Calculated properties

When NaRe2O6 (P4/mmm) is calculated with the learned potential PET-MAD, at its own relaxed structure and not DFT's, the volume of the structure optimised with an ML potential alone is 12.10 Å³ per atom, the ML-potential formation energy at its own relaxed geometry is -1.825 eV/atom and the energy above the hull after geometry optimization with a machine-learning force field alone is 38 meV per atom. We ran a learned potential, which relaxed it where DFT didn't on tetragonal TaTiGe (I4/mmm) and found that its volume of the structure optimised with an ML potential alone is 16.97 Å³ per atom, its ML-potential formation energy at its own relaxed geometry is -0.469 eV/atom and its energy above the hull after geometry optimization with a machine-learning force field alone is 82 meV per atom. We ran the learned potential PET-MAD, at its own relaxed structure and not DFT's on rhombohedral Ti2Te2Se (R-3m) and found that its volume of the structure optimised with an ML potential alone is 24.08 Å³ per atom, its ML-potential formation energy at its own relaxed geometry is -0.977 eV/atom and its energy above the hull after geometry optimization with a machine-learning force field alone is 63 meV per atom. We ran a learned potential, which relaxed it where DFT didn't on orthorhombic Mn2Cu3Cs2F12 (Cmmm) and found that its volume of the structure optimised with an ML potential alone is 18.00 Å³ per atom, its ML-potential formation energy at its own relaxed geometry is -2.375 eV/atom and its energy above the hull after geometry optimization with a machine-learning force field alone is 103 meV per atom. We ran the learned potential PET-MAD, at its own relaxed structure and not DFT's on rhombohedral Cu4BiS4 (R-3m) and found that its volume of the structure optimised with an ML potential alone is 18.34 Å³ per atom, its ML-potential formation energy at its own relaxed geometry is -0.196 eV/atom and its energy above the hull after geometry optimization with a machine-learning force field alone is 107 meV per atom. We ran the learned potential PET-MAD, at its own relaxed structure and not DFT's on KAgO2 (Cmcm) and found that its volume of the structure optimised with an ML potential alone is 18.62 Å³ per atom, its ML-potential formation energy at its own relaxed geometry is -0.786 eV/atom and its energy above the hull after geometry optimization with a machine-learning force field alone is 12 meV per atom. When triclinic Na3H5Se2O10 (P1) is calculated with the learned potential PET-MAD, at its own relaxed structure and not DFT's, the volume of the structure optimised with an ML potential alone is 12.20 Å³ per atom, the ML-potential formation energy at its own relaxed geometry is -1.215 eV/atom and the energy above the hull after geometry optimization with a machine-learning force field alone is 23 meV per atom. When tetragonal PdNiP (P4/nmm) is calculated with the learned potential PET-OMATPES, at its own relaxed structure and not DFT's, the volume of the structure optimised with an ML potential alone is 12.81 Å³ per atom, the ML-potential formation energy at its own relaxed geometry is -0.493 eV/atom and the energy above the hull after geometry optimization with a machine-learning force field alone is 10 meV per atom. When trigonal Hf2Fe3N4 (P3m1) is calculated with a learned potential, which relaxed it where DFT didn't, the volume of the structure optimised with an ML potential alone is 11.56 Å³ per atom, the ML-potential formation energy at its own relaxed geometry is -0.791 eV/atom and the energy above the hull after geometry optimization with a machine-learning force field alone is 152 meV per atom. We ran the learned potential PET-MAD, at its own relaxed structure and not DFT's on rhombohedral ThAl2SrO6 (R32) and found that its volume of the structure optimised with an ML potential alone is 10.67 Å³ per atom, its ML-potential formation energy at its own relaxed geometry is -3.555 eV/atom and its energy above the hull after geometry optimization with a machine-learning force field alone is 26 meV per atom. When hexagonal Au3MgRb (P63/mmc) is calculated with the learned potential PET-MAD, at its own relaxed structure and not DFT's, the volume of the structure optimised with an ML potential alone is 24.80 Å³ per atom, the ML-potential formation energy at its own relaxed geometry is -0.294 eV/atom and the energy above the hull after geometry optimization with a machine-learning force field alone is 145 meV per atom. When monoclinic Ti3LiO2N2 (C2/m) is calculated with the learned potential PET-MAD, at its own relaxed structure and not DFT's, the volume of the structure optimised with an ML potential alone is 9.16 Å³ per atom, the ML-potential formation energy at its own relaxed geometry is -2.421 eV/atom and the energy above the hull after geometry optimization with a machine-learning force field alone is 7 meV per atom. We ran a learned potential, which relaxed it where DFT didn't on RuBeSi (Cmcm) and found that its volume of the structure optimised with an ML potential alone is 11.11 Å³ per atom, its ML-potential formation energy at its own relaxed geometry is -0.553 eV/atom and its energy above the hull after geometry optimization with a machine-learning force field alone is 77 meV per atom. We ran a learned potential, which relaxed it where DFT didn't on tetragonal IrCs2O4 (P42/mnm) and found that its volume of the structure optimised with an ML potential alone is 24.92 Å³ per atom, its ML-potential formation energy at its own relaxed geometry is -1.086 eV/atom and its energy above the hull after geometry optimization with a machine-learning force field alone is 123 meV per atom. We ran a learned potential, which relaxed it where DFT didn't on hexagonal Zn3Ru2La (P6/mmm) and found that its volume of the structure optimised with an ML potential alone is 17.37 Å³ per atom, its ML-potential formation energy at its own relaxed geometry is -0.148 eV/atom and its energy above the hull after geometry optimization with a machine-learning force field alone is 98 meV per atom. When CsTl2F7 (I4/mmm) is calculated with the learned potential PET-MAD, at its own relaxed structure and not DFT's, the volume of the structure optimised with an ML potential alone is 15.71 Å³ per atom, the ML-potential formation energy at its own relaxed geometry is -2.183 eV/atom and the energy above the hull after geometry optimization with a machine-learning force field alone is 100 meV per atom. We ran the learned potential PET-MAD, at its own relaxed structure and not DFT's on tetragonal AlLa2NaO5 (I4/mcm) and found that its volume of the structure optimised with an ML potential alone is 14.35 Å³ per atom, its ML-potential formation energy at its own relaxed geometry is -3.207 eV/atom and its energy above the hull after geometry optimization with a machine-learning force field alone is 103 meV per atom. We ran a learned potential, which relaxed it where DFT didn't on tetragonal PbPdBa6 (I4/m) and found that its volume of the structure optimised with an ML potential alone is 46.81 Å³ per atom, its ML-potential formation energy at its own relaxed geometry is -0.284 eV/atom and its energy above the hull after geometry optimization with a machine-learning force field alone is 137 meV per atom. We ran the learned potential PET-MAD, at its own relaxed structure and not DFT's on triclinic CuTcKH9 (P1) and found that its volume of the structure optimised with an ML potential alone is 11.02 Å³ per atom, its ML-potential formation energy at its own relaxed geometry is -0.114 eV/atom and its energy above the hull after geometry optimization with a machine-learning force field alone is 37 meV per atom. When Co2VO4 (R3m) is calculated with a learned potential, which relaxed it where DFT didn't, the volume of the structure optimised with an ML potential alone is 10.38 Å³ per atom, the ML-potential formation energy at its own relaxed geometry is -1.781 eV/atom and the energy above the hull after geometry optimization with a machine-learning force field alone is 53 meV per atom. We ran the learned potential PET-MAD, at its own relaxed structure and not DFT's on monoclinic Cu2CsSe2 (C2/m) and found that its volume of the structure optimised with an ML potential alone is 24.34 Å³ per atom, its ML-potential formation energy at its own relaxed geometry is -0.636 eV/atom and its energy above the hull after geometry optimization with a machine-learning force field alone is 19 meV per atom. When Hf3TiAs2 (P42/mmc) is calculated with a learned potential, which relaxed it where DFT didn't, the volume of the structure optimised with an ML potential alone is 18.06 Å³ per atom, the ML-potential formation energy at its own relaxed geometry is -0.914 eV/atom and the energy above the hull after geometry optimization with a machine-learning force field alone is 59 meV per atom. We ran a learned potential, which relaxed it where DFT didn't on triclinic Mn2Cs3F9 (P1) and found that its volume of the structure optimised with an ML potential alone is 18.59 Å³ per atom, its ML-potential formation energy at its own relaxed geometry is -2.916 eV/atom and its energy above the hull after geometry optimization with a machine-learning force field alone is 48 meV per atom. When rhombohedral IrYH6 (R-3m) is calculated with a learned potential, which relaxed it where DFT didn't, the volume of the structure optimised with an ML potential alone is 8.30 Å³ per atom, the ML-potential formation energy at its own relaxed geometry is -0.389 eV/atom and the energy above the hull after geometry optimization with a machine-learning force field alone is 73 meV per atom. We ran the learned potential PET-MAD, at its own relaxed structure and not DFT's on tetragonal Pb3Ba4K (I4/mcm) and found that its volume of the structure optimised with an ML potential alone is 45.42 Å³ per atom, its ML-potential formation energy at its own relaxed geometry is -0.644 eV/atom and its energy above the hull after geometry optimization with a machine-learning force field alone is 43 meV per atom. We ran a learned potential, which relaxed it where DFT didn't on Li3OsO4 (Fdd2) and found that its volume of the structure optimised with an ML potential alone is 8.51 Å³ per atom, its ML-potential formation energy at its own relaxed geometry is -1.720 eV/atom and its energy above the hull after geometry optimization with a machine-learning force field alone is 63 meV per atom. We ran a learned potential, which relaxed it where DFT didn't on monoclinic Sb2S3 (antimony(III) sulfide) (Cm) and found that its volume of the structure optimised with an ML potential alone is 25.53 Å³ per atom, its ML-potential formation energy at its own relaxed geometry is -0.276 eV/atom and its energy above the hull after geometry optimization with a machine-learning force field alone is 38 meV per atom. When Rb2Pb2S3 (I213) is calculated with a learned potential, which relaxed it where DFT didn't, the volume of the structure optimised with an ML potential alone is 34.86 Å³ per atom, the ML-potential formation energy at its own relaxed geometry is -0.820 eV/atom and the energy above the hull after geometry optimization with a machine-learning force field alone is 40 meV per atom. When tetragonal SnAl2Te4 (I422) is calculated with a learned potential, which relaxed it where DFT didn't, the volume of the structure optimised with an ML potential alone is 30.14 Å³ per atom, the ML-potential formation energy at its own relaxed geometry is -0.452 eV/atom and the energy above the hull after geometry optimization with a machine-learning force field alone is 43 meV per atom. When rhombohedral Zr3SO9 (R-3) is calculated with a learned potential, which relaxed it where DFT didn't, the volume of the structure optimised with an ML potential alone is 13.60 Å³ per atom, the ML-potential formation energy at its own relaxed geometry is -2.996 eV/atom and the energy above the hull after geometry optimization with a machine-learning force field alone is 108 meV per atom. We ran a learned potential, which relaxed it where DFT didn't on orthorhombic CrSbO3 (Pnma) and found that its volume of the structure optimised with an ML potential alone is 11.19 Å³ per atom, its ML-potential formation energy at its own relaxed geometry is -1.736 eV/atom and its energy above the hull after geometry optimization with a machine-learning force field alone is 167 meV per atom. When cubic Pt6TiGd (Fm-3m) is calculated with the learned potential PET-OMATPES, at its own relaxed structure and not DFT's, the volume of the structure optimised with an ML potential alone is 16.29 Å³ per atom, the ML-potential formation energy at its own relaxed geometry is -0.919 eV/atom and the energy above the hull after geometry optimization with a machine-learning force field alone is 47 meV per atom.